titanium at the Σ5 (310)[001] symmetric tilt grain boundary in fcc copper, one segregated atom for every 0.81 nm² of boundary; DFT-r2SCAN (remark: not checked against measurements); free-surface segregation energy, ΔE_seg^FS, relative to substitutional solute in bulk Cu, with the solute where cleavage leaves it (negative = segregation favored): 0.28 eV